Simulation summary

1. diffusion of the interstitial H along the coincidence interface of C54 TiSi2(001) with Ti-terminated TiN(111), supercell of 7:19 surface unit cells, 4.2° in-plane rotation, -3.1% and -3.6% strain applied to TiN, indexed with a < b < c: RPBE (remark: the same calculation in r2SCAN missed its lab check; an idealized interface; the host has moments that may be an artifact; not relaxed in its magnetic state; the interface was relaxed in a higher electronic state) point-defect segregation energy from bulk TiSi2 (negative if exothermic) -1.02 eV
2. diffusion of N on interstitial sites along the (113) twin boundary in TiSi2 of C54 type, conventional cell with a the shortest and c the longest edge: DFT (PBEsol) (remark: not checked against measurements) point-defect segregation energy from bulk TiSi2 (negative if exothermic) -1.98 eV